Calculated properties

With r²SCAN+D3(BJ), we obtain for a neutral Zr vacancy (site 2 of 2) in HfZr₂PtTe₈ (hafnium zirconium platinum telluride) [P3m1] (pure-element reservoirs, 36-atom supercell) (remark: doubtful: the cell's symmetry or starting geometry may have kept it from a lower structure) an energy of formation of 5.62 eV.
Calculations on the (100) surface of HfMoN₂ (hafnium molybdenum nitride) [Pnma] (10.9 Å thin film) with HSE06 yield a calculated electronic band gap of 0.00 eV.
Calculations on Cr replacing Rh in L12 TaRh₃ (sublattice concentration 1/24) with PBEsol+DMFT yield a max. long-lived d moment (PM state) of 2.955 Bohr magnetons and a largest instantaneous d-shell moment m_inst of 3.317 Bohr magnetons.
With optB88-vdW, we obtain for a neutral H interstitial in BaCuZnAl intermetallic [R3m] (periodic cell with 32 atoms) a density of states within about 0.4 eV of the Fermi energy of 0.501 states/eV per atom.
With HISS, we obtain for Ge replacing Cu in CuO (copper oxide) [P4₂/mmc] (sublattice concentration 1/16) (remark: doubtful: the cells may differ in a second way, such as a distortion that only some of them made, so their differences needn't come from the stated change) a density of states within about 0.4 eV of the Fermi energy of 0.337 states/eV per atom.
Calculations on an ultrathin sheet of SiBiTe₃ with r²SCAN yield an ionisation energy of 5.54 eV.
Calculations on a neutral B vacancy in Ru₂NiB₂ (ruthenium nickel boride) [P4/mbm] (pure-element reservoirs, 40-atom supercell) with SG4 (remark: doubtful: it includes the strain energy of another functional's geometry) yield an energy of formation of 1.00 eV.
Calculations on a neutral Pt vacancy (10-fold site) in Ca2Pt6Si3 [P31m] (33-atom cell) with r²SCAN+SOC yield a density of states within about 0.4 eV of the Fermi energy of 0.380 states/eV per atom.
With BEEF-vdW, we obtain for Al replacing Mn in FrMnCl₃ (francium manganese chloride) [P6₃/mmc] (sublattice concentration 1/6) a total spin magnetic moment of the cell of 24 Bohr magnetons and a highest spin moment of any atom of 4.349 Bohr magnetons.
Calculations on ZrInTe [I4/mmm] with MACE-MPA-0 (machine-learned potential) yield a mean atomic volume of 24.4 A^3/atom.
With LDA+U, we obtain for an ultrathin sheet of NdTe₃ (neodymium telluride) [Cmcm] (1L) a magnetic moment per atom of 0.75 μ_B/atom.
With r²SCAN, we obtain for ZrSc₃Co₈Al₄ intermetallic [Pm-3m] a formation enthalpy of -0.38 eV/atom.
With PET-OMat-S (machine-learned potential), we obtain for In8Al4P6Sb3As3 [Cm] a mean atomic volume of 27.5 A^3/atom.
With MACE-MPA-0 (machine-learned potential), we obtain for Pt9Li2Ag [P-3m1] a formation enthalpy of -0.24 eV/atom.
With HSE06, we obtain for the (100) surface of RbAuS₂ (rubidium gold sulfide) [Cmcm] (11.4 Å thin film) a calculated electronic band gap of 1.58 eV.
Calculations on Bi replacing Te in K₂SnSeTe [P2₁/m] (25% Bi doping) with r²SCAN (remark: doubtful) yield a total spin magnetic moment of the cell of 1 Bohr magnetons and a highest spin moment of any atom of 0.161 Bohr magnetons.
Calculations on a neutral Se vacancy (site 1 of 2) in ordered La₂S₀.₅Se₂.₅ [Immm] (periodic cell with 30 atoms) with B1WC (remark: doubtful: the moment doesn't fit the electron count, so bands are partly filled on this k-mesh) yield a calculated largest Eg near the Fermi energy of 1.177 eV, a calculated electronic gap between occupied and empty levels of 0.000 eV, a total spin magnetic moment of the cell of 1 Bohr magnetons and a highest spin moment of any atom of 0.062 Bohr magnetons.
Calculations on the (100) surface of NaLi₂CrO₄ (sodium lithium chromium oxide) [I-42m] (5.0 Å thin film) with HISS yield a magnetic moment per atom of 0.12 μ_B/atom.
With r²SCAN+rVV10, we obtain for Pd replacing Ir in Nb₂Ir₂GaBi intermetallic [Fdd2] (sublattice concentration 1/8) (remark: doubtful: it includes the strain energy of another functional's geometry) an energy of substitution of 1.34 eV.
With HSE06, we obtain for La₂GdAl₃F₁₈ (lanthanum gadolinium aluminum fluoride) [Immm] a magnetic moment per atom of 0.29 μ_B/atom.
Calculations on ZrSnGeSiO₈ [Pm] with QSGW yield a calculated electronic band gap of 4.72 eV.
Calculations on trigonal Li₂ZrF₆ (10-11) (12.6 Å thin film) with SOGGA yield a conduction band minimum below the vacuum level of 3.16 eV.
With SCAN, we obtain for the (001) surface of Li₂O (lithium oxide) [P4₂/mnm] (9.2 Å thin film) a calculated minimum vertical band gap of 3.718 eV.
With LDA, we obtain for Sc₃SiSe (100) [P2₁/m] (14.9 Å thin film) a work function φ of 3.30 eV.
With r²SCAN+SOC, we obtain for the (110) surface of Zr₄NbZn₅ intermetallic [P4/mmm] (4.8 Å thin film) a calculated electronic band gap of 0.00 eV.
Calculations on the (10-10) surface of Sc₃NiAl₅ intermetallic [P-62m] (11.6 Å thin film) with HSE06 yield a work function φ of 3.82 eV.
Calculations on Ba₂LaHfO₆ (barium lanthanum hafnium oxide) [C2/m] with PBEsol yield a density of states within about 0.4 eV of the Fermi energy of 0.816 states/eV per atom.
Calculations on N replacing C (next to 3 Mo and 1 Si) in MoSi₂C₃ [P6₃mc] (sublattice concentration 1/24) with PBEsol+DMFT yield a max. long-lived d moment (PM state) of 0.188 Bohr magnetons and a largest instantaneous d-shell moment m_inst of 1.772 Bohr magnetons.
With TM, we obtain for the (110) surface of Ti₂WNi intermetallic [P4/mmm] (10.9 Å thin film) a density of states within about 0.2 eV of the Fermi energy of 1.167 states/eV per atom.
Calculations on Ag replacing Cu in ScPd₂Cu intermetallic [P4/mmm] (sublattice concentration 1/8) with r²SCAN+rVV10 yield a density of states within about 0.4 eV of the Fermi energy of 0.366 states/eV per atom.
Calculations on Na₃CrSiCO₇ [P2₁/m] with PBEsol (remark: doubtful) yield a harmonic average of the effective mass of holes over crystal directions of 4.719 m_0.
Calculations on a neutral Ag vacancy in AgCuHgGeTe₄ [I-4] (periodic cell with 32 atoms) with r²SCAN yield an average outward movement of the atoms coordinating the defect site of -0.194 angstrom and a maximum displacement of a host atom from its unrelaxed position of 0.213 angstrom.